First-principles data

Compound; Space group; Case; Functional; Remark; Result
SrLaPd6Au4; Immm; -; OFR2; doubtful: the average over energy may be far from the value at the Fermi level itself, and can even change the other way; DOS within ~0.4 eV of EF 0.473 states/eV per atom
Ti3GeTe8; P2, #3; -; r2SCAN+SOC; -; DOS within ~0.4 eV of EF 0.569 states/eV per atom
ZnAlGa2Fe8; P-1, #2; -; r2SCAN; -; "DOS within ~0.4 eV of EF 0.325 states/eV per atom; DOS spin polarization near EF -5.65 %; maximum zone-centre vibrational frequency of the computational cell 360.7 1/cm; maximum local spin moment 2.603 μ_B; mixing energy relative to Fe4GaAl and Fe4GaZn in the C2/m structure -7.077 meV/atom"
AlFe2; P-3m1, #164; -; HSE06; -; "DOS within ~0.4 eV of EF 0.285 states/eV per atom; DOS spin polarization near EF -11.28 %; maximum local spin moment 2.884 μ_B"
ordered Mg0.5Cd0.5B2; Pmmm, #47; -; LDA; -; DOS within ~0.4 eV of EF 0.216 states/eV per atom
Sn4Ge7Si; P3m1, #156; ε_biax = -3% in the (0001) plane; HSE06; -; "DOS within ~0.4 eV of EF 0.132 states/eV per atom; direction-averaged in-plane stress σip (positive for tension) -4.184 GPa"
NbWS2Se2; Cm, #8; -; r2SCAN+rVV10; -; DOS within ~0.4 eV of EF 0.383 states/eV per atom
Al3Fe2Mn; Cmmm, #65; at the lattice parameters of MnFe2Ga3; PBEsol; -; "DOS within ~0.4 eV of EF 0.660 states/eV per atom; maximum zone-centre vibrational frequency of the computational cell 389.2 1/cm; maximum local spin moment 2.387 μ_B"
CoPt2Pd; P-1; -; HSE06; -; "DOS within ~0.4 eV of EF 0.417 states/eV per atom; DOS spin polarization near EF -16.20 %; maximum local spin moment 2.479 μ_B"
Ti3TaS4Se4; P3m1, #156; -; HSE06+D3(BJ); -; DOS within ~0.4 eV of EF 0.281 states/eV per atom
Al5Pt; I4/mcm, #140; -; r2SCAN; -; DOS within ~0.4 eV of EF 0.226 states/eV per atom
ScZrSiGeAs2; Pmm2; -; LDA; -; DOS within ~0.4 eV of EF 0.529 states/eV per atom